Relaxed structures from a DFT study of Cl on S's site next to a vacancy of S in ZnS (F-43m)

They can include metastable forms and reference structures, such as a clean host or a free molecule. Learned potentials proposed many of the starting structures, and made any amorphous part.

A periodic cell (ClS126Zn128, charge +3), relaxed in HSE06:
255
Lattice="-10.8506 10.8506 10.8506 10.8506 -10.8506 10.8506 10.8506 10.8506 -10.8506" pbc="T T T"
Zn 8.15 10.818 -8.129
S 9.49 6.784 -6.785
S 6.78 9.489 -6.781
Zn 5.425 5.431 -5.425
Zn 8.136 8.131 -5.425
Zn 5.427 10.823 -5.418
Zn 10.859 10.84 -5.422
Zn 8.169 13.491 -5.372
S 9.499 4.076 -4.065
S 14.921 4.069 -4.068
S 6.779 6.783 -4.07
S 12.191 6.797 -4.085
S 4.064 9.489 -4.066
S 9.487 9.5 -4.075
S 6.766 12.196 -4.057
Zn 13.51 5.416 -2.775
Zn 5.426 2.735 -2.696
Zn 2.726 5.424 -2.714
Zn 8.128 5.427 -2.719
Zn 5.428 8.134 -2.713
Zn 10.832 8.143 -2.725
Zn 2.716 10.846 -2.714
Zn 8.137 10.838 -2.702
Zn 5.424 13.54 -2.678
Zn 2.713 16.278 -2.67
S 4.079 1.363 -1.351
S 1.36 4.066 -1.36
S 12.21 4.072 -1.354
S 4.071 6.78 -1.358
S 9.484 6.79 -1.365
S 6.776 9.493 -1.355
S 12.198 9.5 -1.364
S 9.487 12.211 -1.362
S 1.353 14.916 -1.352
S 6.777 14.918 -1.354
S 1.359 20.34 -1.361
S 9.5 1.36 -1.349
S 6.787 4.077 -1.349
S 4.059 12.2 -1.348
S 4.066 17.631 -1.341
Zn 15.934 5.081 -0.375
Zn 5.427 0.004 0.013
Zn 13.51 2.641 -0.031
Zn 2.725 2.718 0.003
Zn 8.13 2.709 0.001
Zn 18.984 2.653 0.004
Zn 0.06 5.435 0.004
Zn 5.427 5.429 0.002
Zn 10.799 5.409 -0.034
Zn 2.738 8.147 -0.01
Zn 8.125 8.138 -0.001
Zn 13.495 8.116 -0.031
Zn 5.427 10.848 0.005
Zn 0.05 10.899 -0.005
Zn 10.831 10.856 -0.008
Zn 2.721 13.573 0.007
Zn 8.137 13.56 0.008
Zn -0.001 16.277 0.009
Zn 2.705 18.992 0.018
Zn 0 21.689 0
S 1.373 1.34 1.341
S 12.165 6.794 1.345
S 9.493 -1.357 1.362
S 12.195 1.345 1.372
S 17.635 1.328 1.353
S 6.783 1.358 1.36
S 14.92 4.037 1.366
S 4.073 4.069 1.357
S 9.491 4.067 1.361
S 1.381 6.781 1.356
S 6.78 6.784 1.356
S -1.337 9.513 1.382
S 4.07 9.495 1.36
S 9.488 9.499 1.352
S 1.368 12.22 1.371
S 6.778 12.208 1.355
S -1.356 14.919 1.36
S 4.07 14.922 1.361
S 1.354 17.63 1.358
S -1.353 20.339 1.352
Zn 13.353 5.261 2.537
Zn 2.723 -0.01 2.715
Zn 8.133 -0.003 2.71
Zn 13.556 -0.027 2.711
Zn 16.282 2.623 2.707
Zn 0.056 2.662 2.715
Zn 5.427 2.711 2.713
Zn 10.816 2.689 2.713
Zn 2.739 5.417 2.724
Zn 8.119 5.422 2.707
Zn 0.068 8.137 2.701
Zn 5.426 8.136 2.712
Zn 10.792 8.145 2.725
Zn -2.7 10.921 2.698
Zn 2.728 10.854 2.716
Zn 8.125 10.854 2.71
Zn 0.005 13.579 2.717
Zn 5.425 13.562 2.711
Zn 2.711 16.277 2.712
Zn 0 18.983 2.714
Zn -2.337 5.081 3.055
S 4.066 -4.067 4.066
S 1.355 -1.354 4.064
S 6.778 -1.355 4.068
S 12.203 -1.362 4.074
S 9.486 1.349 4.079
S 14.917 1.342 4.072
S -1.352 1.353 4.061
S 4.065 1.358 4.066
S 17.622 4.037 4.068
S 1.355 4.069 4.067
S 6.777 4.071 4.068
S 12.196 4.057 4.088
S -1.324 6.806 4.091
S 4.072 6.784 4.072
S 9.478 6.78 4.072
S -4.023 9.525 4.124
S 1.361 9.498 4.073
S 6.782 9.492 4.065
S -1.351 12.212 4.077
S 4.072 12.209 4.073
S -4.067 14.923 4.072
S 1.358 14.924 4.074
Zn 2.71 -2.709 5.409
Zn 8.148 -2.704 5.4
Zn 13.573 -2.716 5.415
Zn 5.422 0.003 5.41
Zn 10.852 -0.004 5.422
Zn 2.72 2.708 5.429
Zn 8.131 2.722 5.417
Zn 13.562 2.676 5.426
Zn 5.426 5.426 5.427
Zn 10.808 5.428 5.425
Zn 2.729 8.141 5.427
Zn 8.119 8.142 5.433
Zn 5.423 10.841 5.414
Zn 0.011 10.856 5.43
Zn 10.816 10.883 5.435
Zn -2.705 13.585 5.428
Zn 2.709 13.559 5.418
Zn -0.011 16.277 5.412
Zn 5.414 16.268 5.399
Zn 0.062 5.416 5.479
Zn -2.682 8.116 5.493
Zn -5.424 10.937 5.482
Zn -5.249 5.261 5.636
Zn 13.339 8.344 5.649
S 6.782 -4.07 6.757
S 12.221 -4.083 6.768
S 4.065 -1.352 6.777
S 9.491 -1.36 6.787
S 1.353 1.358 6.779
S 6.767 1.37 6.77
S 12.204 1.353 6.785
S -1.359 4.072 6.779
S 4.064 4.073 6.78
S 9.49 4.065 6.785
S 14.9 4.057 6.793
S -4.058 6.794 6.823
S 1.373 6.797 6.798
S 6.78 6.78 6.784
S 12.186 6.759 6.802
S -6.763 9.512 6.796
S -1.348 9.5 6.791
S 4.074 9.496 6.783
S 9.498 9.489 6.779
S -4.049 12.231 6.805
S 1.359 12.209 6.785
S 6.797 12.191 6.765
S -6.778 14.917 6.78
Zn 10.851 -8.136 8.137
Zn 8.134 -5.416 8.077
Zn 5.437 -2.714 8.07
Zn 10.9 -2.71 8.089
Zn 2.708 0.006 8.127
Zn 8.143 0.049 8.088
Zn 0.007 2.707 8.146
Zn 5.421 2.728 8.133
Zn 10.851 2.716 8.137
Zn 2.726 5.426 8.149
Zn 8.129 5.426 8.139
Zn 5.424 8.133 8.138
Zn 2.709 10.84 8.13
Zn 8.138 10.839 8.138
Zn 5.423 13.513 8.082
Zn -0.008 13.558 8.131
Zn -2.679 5.409 8.189
Zn -5.438 8.145 8.196
Zn 0.012 8.143 8.156
Zn 10.817 8.14 8.171
Zn -8.148 10.883 8.173
Zn -2.705 10.856 8.157
S 6.811 -6.807 9.469
S 9.515 -4.095 9.473
S 4.047 -4.045 9.462
S 12.202 -1.36 9.497
S 6.755 -1.338 9.475
S 4.061 1.362 9.489
S 9.492 1.352 9.497
S 1.352 4.076 9.489
S 6.777 4.069 9.494
S -1.348 6.79 9.505
S 4.072 6.784 9.499
S 9.485 6.772 9.503
S -4.065 9.499 9.501
S 1.362 9.5 9.502
S 6.785 9.488 9.491
S 4.077 12.204 9.489
Zn 8.49 -2.364 10.498
Zn 5.44 0.07 10.838
Zn 2.71 2.734 10.843
Zn 8.148 2.737 10.841
Zn 5.416 10.818 10.839
Zn -5.42 5.422 10.869
Zn 0.006 5.427 10.86
Zn 5.426 5.431 10.852
Zn -2.712 8.138 10.864
Zn 2.712 8.131 10.852
Zn 8.132 8.133 10.857
Zn -0.011 10.838 10.852
S 9.52 -6.807 12.178
S 4.014 -1.326 12.161
S 1.332 1.38 12.187
S 6.778 1.375 12.21
S -1.364 4.077 12.202
S 4.066 4.073 12.205
S -4.069 6.784 12.209
S 1.358 6.783 12.209
S 6.78 6.78 12.208
S -6.778 9.492 12.206
S 4.068 9.489 12.209
Zn 2.656 0.087 13.562
Zn -0.016 2.735 13.562
Zn 5.42 2.748 13.569
Zn -2.715 5.429 13.562
Zn 2.712 5.431 13.563
Zn 8.137 5.431 13.562
Zn -5.425 8.136 13.562
Zn 0 8.134 13.561
Zn 5.426 8.13 13.563
Zn 5.124 -2.215 13.864
Cl 4.105 -4.059 14.883
S 1.342 -1.339 14.901
S -1.362 1.363 14.909
S 4.071 1.358 14.918
S -4.07 4.069 14.915
S 1.358 4.067 14.915
S -1.355 6.78 14.917
S 4.072 6.779 14.917
Zn -2.716 2.718 16.264
Zn 2.704 2.73 16.284
Zn 0.002 5.424 16.263
S 1.357 1.355 17.631
S -1.353 4.066 17.628
S -1.352 1.352 20.341

A periodic cell (ClS126Zn128, charge +1), relaxed in r2SCAN:
255
Lattice="-10.7804 10.7804 10.7804 10.7804 -10.7804 10.7804 10.7804 10.7804 -10.7804" pbc="T T T"
Zn 10.791 8.09 -8.074
Zn 8.091 10.768 -8.084
S 9.437 6.74 -6.735
S 6.738 9.427 -6.739
Zn 8.086 8.082 -5.387
Zn 5.395 10.772 -5.392
Zn 8.093 13.456 -5.376
Zn 5.386 16.167 -5.366
S 14.825 4.045 -4.036
S 6.739 6.728 -4.046
S 12.129 6.738 -4.039
S 4.05 9.42 -4.046
S 9.433 9.433 -4.043
S 6.735 12.122 -4.039
S 4.037 14.818 -4.037
Zn 2.696 5.385 -2.692
Zn 8.088 5.363 -2.718
Zn 13.473 5.395 -2.698
Zn 5.398 8.074 -2.69
Zn 10.775 8.082 -2.694
Zn 2.729 10.789 -2.722
Zn 8.09 10.777 -2.691
Zn 5.398 13.478 -2.692
Zn 2.697 16.179 -2.692
S 4.044 1.352 -1.351
S 6.736 4.036 -1.353
S 12.126 4.039 -1.356
S 9.426 6.723 -1.361
S 1.368 9.422 -1.359
S 1.338 4.055 -1.336
S 4.037 6.738 -1.341
S 6.741 9.43 -1.347
S 12.122 9.434 -1.348
S 4.047 12.13 -1.344
S 1.349 14.828 -1.344
Zn 0.247 11.028 -0.234
Zn 16.05 5.27 -0.094
Zn 5.389 0.004 0.002
Zn 2.696 2.7 0.001
Zn 8.08 2.69 -0.001
Zn 13.453 2.673 -0.009
Zn 18.867 2.669 0.008
Zn 5.391 5.384 0
Zn 10.767 5.38 -0.009
Zn 2.71 8.076 0.027
Zn 8.088 8.077 -0.002
Zn 13.449 8.087 0.008
Zn 5.405 10.784 0.003
Zn 2.732 13.513 -0.003
Zn 0.003 16.186 0.003
S 1.353 1.342 1.346
S 17.515 1.332 1.345
S 9.428 4.037 1.348
S 6.739 6.733 1.347
S 12.112 6.735 1.345
S 4.054 9.437 1.348
S 9.427 9.439 1.347
S -1.344 14.835 1.348
S -1.342 20.208 1.347
S 4.046 -1.347 1.351
S 9.431 -1.349 1.353
S 12.12 1.34 1.352
S 6.727 1.355 1.352
S 14.804 4.024 1.367
S 4.016 4.067 1.354
S 1.276 6.815 1.359
S 6.741 12.135 1.354
S 1.372 12.153 1.363
S 4.056 14.837 1.362
S 1.354 17.522 1.354
Zn -0.272 8.233 2.484
Zn 5.39 -2.695 2.7
Zn 16.163 -2.699 2.698
Zn 2.7 -0.003 2.703
Zn 8.076 0.001 2.695
Zn 13.468 -0.012 2.696
Zn 0.008 2.682 2.69
Zn 5.372 2.707 2.696
Zn 10.768 2.688 2.696
Zn 16.165 2.658 2.693
Zn 2.654 5.434 2.687
Zn 8.081 5.384 2.698
Zn 13.438 5.385 2.693
Zn 5.402 8.084 2.696
Zn 10.767 8.092 2.697
Zn 2.698 10.752 2.706
Zn 8.089 10.791 2.707
Zn -0.029 13.479 2.706
Zn 5.396 13.476 2.709
Zn -2.697 16.183 2.696
Zn 2.695 16.177 2.709
Zn -2.605 5.258 2.808
S 1.238 9.41 3.93
S -1.371 12.019 3.93
S 9.434 -4.045 4.05
S 12.124 -1.355 4.049
S 6.735 -1.346 4.05
S -1.345 1.344 4.041
S 9.425 1.344 4.049
S 14.815 1.336 4.048
S 6.729 4.042 4.048
S 12.116 4.035 4.048
S 1.338 4.052 4.031
S 4.028 6.75 4.03
S 9.427 6.739 4.042
S -1.369 6.777 3.998
S 6.739 9.437 4.046
S 4.032 12.122 4.04
S -4.031 14.809 4.03
S 1.341 14.813 4.04
S 4.05 -4.041 4.06
S 1.366 -1.352 4.063
S 4.043 1.347 4.053
S 17.493 4.019 4.056
S 14.799 6.713 4.056
Zn 2.631 8.098 5.323
Zn -2.683 13.413 5.323
Zn 5.402 -5.378 5.412
Zn 10.777 -5.391 5.405
Zn 2.725 -2.688 5.424
Zn 8.09 -2.69 5.387
Zn 13.467 -2.707 5.395
Zn 0.007 -0.003 5.394
Zn 5.389 -0.003 5.405
Zn 10.776 -0.004 5.39
Zn 2.691 2.701 5.387
Zn 8.073 2.687 5.395
Zn 13.473 2.693 5.389
Zn 0.002 5.413 5.366
Zn 5.376 5.397 5.384
Zn 10.772 5.396 5.388
Zn -2.71 8.071 5.408
Zn 8.082 8.086 5.394
Zn 13.456 8.093 5.405
Zn -5.368 10.783 5.366
Zn -0.008 10.773 5.355
Zn 5.385 10.78 5.391
Zn 2.693 13.474 5.394
Zn -5.384 16.157 5.384
Zn -0.001 16.166 5.391
S 9.432 -1.347 6.748
S 1.354 1.347 6.74
S 12.126 1.346 6.741
S 4.039 4.044 6.737
S -1.345 4.058 6.718
S 9.419 4.051 6.735
S -4.048 6.733 6.746
S 6.727 6.739 6.735
S 12.121 6.736 6.742
S 1.335 6.75 6.72
S -1.351 9.43 6.724
S 4.003 9.426 6.698
S 9.432 9.434 6.738
S -4.031 12.116 6.72
S 1.333 12.114 6.715
S 6.737 12.13 6.741
S -6.737 14.82 6.737
S -1.355 14.784 6.698
S 9.42 -6.689 6.796
S 6.756 -4.024 6.767
S 12.115 -4.039 6.762
S 4.091 -1.36 6.796
S 6.741 1.335 6.762
Zn 10.779 -8.077 8.091
Zn 10.744 -2.715 8.103
Zn 2.703 -0.001 8.091
Zn 8.065 -0.036 8.103
Zn 0.003 2.703 8.077
Zn 5.384 2.697 8.089
Zn 10.788 2.729 8.059
Zn -2.687 5.387 8.091
Zn 2.687 5.398 8.074
Zn 8.074 5.399 8.091
Zn -5.394 8.094 8.091
Zn -0.006 8.09 8.084
Zn 5.362 8.089 8.062
Zn 10.777 8.09 8.089
Zn -8.078 10.784 8.077
Zn -2.691 10.775 8.084
Zn 2.686 10.776 8.071
Zn 8.082 10.775 8.086
Zn -5.383 13.468 8.074
Zn -0.005 13.467 8.071
Zn 5.395 13.474 8.082
Zn 8.109 -5.293 8.17
Zn 5.486 -2.671 8.17
S 6.758 -6.729 9.445
S 4.051 -4.022 9.445
S 4.055 1.338 9.445
S -1.348 1.357 9.426
S 9.422 1.368 9.422
S -4.04 4.045 9.434
S 1.351 4.044 9.429
S 6.737 4.038 9.44
S -6.736 6.741 9.434
S -1.345 6.739 9.434
S 4.036 6.737 9.427
S 9.429 6.741 9.434
S -9.424 9.433 9.426
S -4.042 9.436 9.434
S 1.345 9.432 9.431
S 6.723 9.426 9.42
S -1.349 12.126 9.431
S 4.039 12.127 9.425
S 9.434 12.123 9.433
S 9.395 -3.903 9.595
S 6.877 -1.385 9.595
Zn 10.788 -5.35 10.768
Zn -0.007 0.007 10.778
Zn 5.43 0.008 10.768
Zn -2.691 2.699 10.784
Zn 2.699 2.696 10.782
Zn 8.076 2.71 10.807
Zn -5.381 5.4 10.782
Zn 0.003 5.389 10.782
Zn 5.383 5.391 10.78
Zn -8.082 8.09 10.784
Zn -2.695 8.086 10.783
Zn 2.689 8.08 10.779
Zn 8.077 8.089 10.778
Zn -10.774 10.774 10.778
Zn -0.007 10.774 10.779
Zn 5.379 10.768 10.772
Zn 8.606 -2.175 11.177
S 9.438 -6.739 12.112
S 4.04 -1.341 12.112
S 6.815 1.277 12.14
S 1.341 1.354 12.127
S -1.347 4.046 12.131
S 4.067 4.017 12.134
S -4.04 6.741 12.134
S 1.355 6.728 12.133
S 6.732 6.74 12.127
S 4.037 9.428 12.128
Cl 6.709 -4.071 12.177
Zn 8.232 -0.271 13.265
Zn 2.682 0.009 13.471
Zn -0.004 2.701 13.483
Zn 5.434 2.654 13.467
Zn -2.695 5.39 13.481
Zn 2.707 5.373 13.476
Zn 0 8.077 13.475
Zn 5.258 -2.605 13.588
S 6.776 -1.369 14.778
S 1.344 -1.344 14.821
S 4.051 1.339 14.812
S -1.353 1.367 14.843
S 1.346 4.044 14.833
S -4.041 4.05 14.84
S 4.041 6.729 14.829
Zn -0.003 0.008 16.175
Zn -2.689 2.725 16.205
Zn 2.7 2.692 16.167
S 4.057 -1.344 17.498
S 1.347 1.355 17.521

A periodic cell (ClS126Zn128, charge +1), relaxed in r2SCAN:
255
Lattice="-10.7804 10.7804 10.7804 10.7804 -10.7804 10.7804 10.7804 10.7804 -10.7804" pbc="T T T"
S 9.431 9.439 -9.433
Zn 10.777 8.09 -8.083
Zn 8.084 10.78 -8.083
S 9.428 6.741 -6.74
S 6.737 9.437 -6.735
Zn 5.387 5.389 -5.388
Zn 8.087 8.088 -5.386
Zn 5.396 10.784 -5.384
S 12.116 6.749 -4.056
S 6.745 12.172 -4.076
S 9.43 4.042 -4.042
S 6.737 6.74 -4.044
S 4.043 9.439 -4.043
S 9.435 9.447 -4.046
S 4.031 14.82 -4.03
Zn 2.694 5.389 -2.694
Zn 8.081 5.39 -2.699
Zn 13.444 5.385 -2.737
Zn 5.392 8.089 -2.697
Zn 10.781 8.098 -2.693
Zn 2.692 10.772 -2.689
Zn 8.086 10.806 -2.714
Zn 5.398 13.465 -2.679
Zn 2.694 16.17 -2.661
S 6.736 4.034 -1.358
S 4.046 6.737 -1.352
S 9.429 6.746 -1.353
S 6.742 9.449 -1.363
S 4.04 1.35 -1.345
S 9.432 1.349 -1.346
S 14.827 1.354 -1.343
S 12.128 4.05 -1.346
S 1.343 9.425 -1.342
S 4.04 12.126 -1.346
S 1.341 14.817 -1.34
Zn 15.945 5.179 -0.242
Zn -0.001 0.013 0.007
Zn 5.387 0.004 0.007
Zn 16.172 -0.004 0.004
Zn 2.69 2.702 0.004
Zn 8.081 2.696 -0.002
Zn 13.447 2.67 -0.011
Zn -0.009 5.39 0.01
Zn 5.391 5.385 -0.008
Zn 10.763 5.395 -0.011
Zn 2.701 8.08 0.001
Zn 8.077 8.094 -0.008
Zn 5.393 10.779 0
Zn 2.692 13.468 0.008
Zn -0.006 16.169 0.009
S 6.738 1.351 1.35
S 17.516 1.356 1.35
S 4.045 4.044 1.347
S 9.433 4.046 1.349
S 1.349 6.74 1.348
S 6.738 6.737 1.341
S 12.123 6.758 1.339
S 4.047 9.431 1.346
S 9.432 9.436 1.343
S 6.74 12.129 1.345
S 4.029 -1.332 1.355
S 9.435 -1.347 1.352
S 14.825 -1.346 1.352
S 12.123 1.347 1.358
S 1.308 1.393 1.356
S 14.819 4.048 1.37
S -1.35 9.424 1.365
S 1.341 12.119 1.35
S -1.353 14.82 1.352
S 4.04 14.82 1.35
S 1.343 17.52 1.35
Zn 13.347 5.317 2.625
Zn 5.385 -2.689 2.691
Zn 10.787 -2.696 2.695
Zn 16.167 -2.698 2.706
Zn 2.671 0.03 2.691
Zn 8.081 -0.002 2.694
Zn 13.479 -0.005 2.701
Zn 5.388 2.697 2.697
Zn 10.755 2.682 2.699
Zn 16.202 2.693 2.719
Zn -0.062 2.773 2.682
Zn 2.7 5.396 2.693
Zn 8.072 5.386 2.697
Zn 0.024 8.099 2.707
Zn 5.391 8.081 2.694
Zn 10.752 8.086 2.698
Zn -2.684 10.786 2.723
Zn 2.702 10.78 2.694
Zn 8.083 10.782 2.694
Zn -0.001 13.474 2.695
Zn 5.393 13.474 2.693
Zn 2.691 16.171 2.694
S 4.038 -4.038 4.039
S 1.338 -1.332 4.041
S 6.734 -1.347 4.041
S 12.129 -1.345 4.05
S -1.365 1.379 4.028
S 4.038 1.352 4.044
S 14.832 1.36 4.041
S 1.339 4.055 4.035
S 4.047 6.736 4.047
S 9.424 6.737 4.047
S -1.361 6.76 4.015
S 6.74 9.431 4.041
S 4.047 12.129 4.042
S -4.045 14.821 4.046
S 1.346 14.823 4.042
S 14.815 -4.041 4.054
S 9.426 1.34 4.055
S 6.739 4.035 4.053
S 12.113 4.032 4.063
Cl 14.799 6.697 4.058
S 1.362 9.44 4.053
S -1.341 12.131 4.055
Zn -2.703 2.763 5.336
Zn 2.693 -2.683 5.38
Zn 8.091 -2.695 5.375
Zn 13.464 -2.698 5.408
Zn -0.011 0.023 5.381
Zn 5.387 0.003 5.388
Zn 10.775 -0.01 5.401
Zn 2.688 2.702 5.385
Zn 8.072 2.678 5.409
Zn 13.476 2.675 5.4
Zn -0.014 5.399 5.368
Zn 5.389 5.385 5.398
Zn 10.747 5.387 5.4
Zn -2.664 8.111 5.381
Zn 2.701 8.082 5.397
Zn 8.077 8.09 5.4
Zn 0.008 10.782 5.398
Zn 5.389 10.775 5.386
Zn -2.701 13.472 5.395
Zn 2.692 13.472 5.382
Zn -0.011 16.168 5.381
Zn -5.296 5.294 5.496
Zn 13.37 8.171 5.5
S 9.434 -6.735 6.743
S 6.74 -4.045 6.723
S 9.425 -1.36 6.748
S 4.045 -1.349 6.742
S 12.124 1.344 6.744
S 1.346 1.351 6.737
S 4.042 4.033 6.743
S 9.423 4.034 6.749
S -1.356 4.059 6.728
S 1.34 6.734 6.731
S 6.737 6.737 6.743
S -4.034 6.759 6.739
S -6.72 9.424 6.734
S -1.339 9.437 6.75
S 4.047 9.435 6.743
S 9.441 9.436 6.737
S -4.051 12.096 6.715
S 1.353 12.133 6.744
S 6.749 12.123 6.73
S 4.044 14.824 6.731
S 12.106 -4.041 6.762
S 6.737 1.319 6.764
S 12.115 6.718 6.754
Zn 10.786 -8.084 8.087
Zn 8.097 -5.365 8.07
Zn 5.424 -2.679 8.064
Zn 10.748 -2.7 8.122
Zn 2.695 0.003 8.086
Zn 8.083 -0.037 8.121
Zn -0.004 2.702 8.078
Zn 5.388 2.683 8.095
Zn 10.773 2.687 8.095
Zn -2.687 5.398 8.097
Zn 2.691 5.386 8.084
Zn 8.076 5.387 8.095
Zn -5.387 8.08 8.111
Zn 0.008 8.081 8.09
Zn 5.39 8.084 8.091
Zn 10.765 8.091 8.106
Zn -8.08 10.786 8.091
Zn -2.697 10.781 8.087
Zn 2.695 10.778 8.086
Zn 8.092 10.784 8.093
Zn -5.389 13.46 8.07
Zn -0.006 13.474 8.083
Zn 5.386 13.452 8.053
S 9.427 -9.415 9.443
S 6.753 -6.746 9.418
S 12.118 -6.73 9.44
S 4.029 -4.025 9.399
S 1.369 -1.357 9.447
S -1.338 1.348 9.433
S 4.053 1.323 9.449
S 9.426 1.338 9.441
S -4.038 4.045 9.436
S 1.352 4.031 9.437
S 6.733 4.037 9.44
S -6.739 6.74 9.448
S -1.341 6.738 9.442
S 4.039 6.736 9.432
S 9.427 6.735 9.441
S -9.434 9.44 9.435
S -4.043 9.435 9.441
S 1.352 9.434 9.438
S 6.74 9.437 9.435
S 9.371 -4.036 9.499
S 6.757 -1.416 9.495
Zn 8.102 -8.072 10.814
Zn 2.737 -2.669 10.807
Zn 0.013 0 10.781
Zn 5.387 -0.031 10.795
Zn 10.775 -0.01 10.78
Zn -2.685 2.694 10.783
Zn 2.701 2.68 10.786
Zn 8.079 2.689 10.788
Zn -5.386 5.386 10.793
Zn 0.009 5.382 10.785
Zn 5.385 5.389 10.782
Zn -8.092 8.094 10.793
Zn -2.692 8.084 10.788
Zn 2.698 8.082 10.784
Zn 8.08 8.086 10.79
Zn -0.004 10.775 10.778
Zn 8.016 -2.797 10.956
S 1.406 1.286 12.143
S 6.742 1.331 12.133
S -1.324 4.023 12.134
S 4.043 4.038 12.13
S -4.039 6.736 12.134
S 1.353 6.736 12.131
S 6.731 6.738 12.133
S 9.325 -6.613 12.151
S 4.215 -1.515 12.178
Zn 6.165 -2.859 12.924
Zn 7.91 -5.033 13.291
Zn 2.811 -0.088 13.452
Zn 0.039 2.662 13.468
Zn 5.402 2.694 13.468
Zn -2.68 5.381 13.47
Zn 2.7 5.388 13.479
Zn 8.08 5.39 13.478
S 6.745 -6.61 14.723
S 1.365 -1.36 14.8
S 6.741 -1.426 14.762
S -1.337 1.343 14.818
S 4.059 1.329 14.81
S -4.036 4.041 14.819
S 1.356 4.033 14.824
S -1.339 6.733 14.82
Zn 5.407 -0.042 16.113
Zn 0.007 0.002 16.163
Zn -2.685 2.698 16.164
Zn 2.705 2.682 16.162
Zn -5.391 5.39 16.153
Zn 0.008 5.386 16.169
S 1.352 1.342 17.516
S 4.04 4.036 17.517
